RPBE on rescaled r2SCAN geometries run on Ni2Al3 (space group P-3m1), B migration by the interstitial mechanism, at rest B takes a site of Ni and pushes that atom out (remark: not checked against measurements; the lowest interstitial has a host atom off its site, which may take a high barrier to reach; in the undisturbed crystal it would dissolve less, bind to vacancies more strongly and perhaps move faster; reaching this path from the most stable site may cost more) finished: classical (001) in-plane migration barrier (no ZPE) = 0.66 eV, diffusion barrier in the (001) plane with r2SCAN zero-point correction = 0.66 eV